| Formula | Symmetry | Case | Functional | Remark | Result |
|---|---|---|---|---|---|
| O interstitial in low-density amorphous InGaZnO₄ (4.75 g/cm³) | - | local structure when q = 0: peroxide unit, one O bound to Zn/In at 2.01/2.25 Å, the other to Ga/In at 1.90/2.27 Å | r2SCAN | a learned potential made the glass; not checked against measurements, and a related check on crystals missed; a single hole may be bound too weakly; one site in one model; includes a lasting rearrangement of the glass; a lower form of another sort isn't counted | effective U of the defect -0.41 eV |
| BH2F adsorbed on Mo(111) | - | - | optB88-vdW//rev-vdW-DF2 | the same calculation in rev-vdW-DF2 missed its lab check on binding energies | Gibbs adsorption energy within the harmonic approximation at 200 °C and 10 Pa -0.59 eV; Gibbs adsorption energy within the harmonic approximation at 300 °C and 10 Pa -0.34 eV; Gibbs adsorption energy within the harmonic approximation at 400 °C and 10 Pa -0.08 eV |
| ordered Hf₀.₅Zr₀.₅O₂ | Pc, no. 7 | Pt_{Hf}, atomically ordered alloy, global-minimum geometry for each charge state q | HSE06 | the supercell may bias an open shell's anisotropy; not checked against measurements | defect level E(0/-1) − Ev, hydrostatic strain with ΔV/V₀ = -1.5% 2.885 eV; defect level E(0/-1) − Ev, hydrostatic strain with ΔV/V₀ = +1.5% 2.902 eV; (0/-1) charge transition level above the VBM at -2% biaxial strain in the (001) plane 2.792 eV; (0/-1) charge transition level above the VBM at +2% biaxial strain in the (001) plane 3.033 eV; ε(0/-1) − E_VBM under [100] uniaxial stress at -1% strain 2.839 eV; ε(0/-1) − E_VBM under [100] uniaxial stress at +1% strain 2.943 eV |
| gas-phase dissociative ionization e⁻ + IrMe2 → IrMe⁺ + CH3 + 2 e⁻ | - | - | r2SCAN-D4//ωB97X-D3(BJ) | not checked against measurements | thermochemical onset at 0 K 10.90 eV |